DFT results

Task: estimate the r2SCAN ΔSCF on r2SCAN+rVV10 geometries result for a Si atom (in C3H10NSi; bonded to N and 3 C) of the adsorbed product of the step SiMe3(NHSiMe3) → SiMe3* + NHSiMe3* on pristine TiN(100) (adsorbed at a surface density of 0.86 × 10¹⁴ per cm²) (remark: not checked against measurements; the program warned about the relaxation's electronic state; the product may have lower forms).
Answer: initial-state part of the Si 2p3/2 shift (relative to Si bonded to N and 3 C in gaseous SiMe3(NHSiMe3), after adding the adsorbate-free surface's work function) -0.27 eV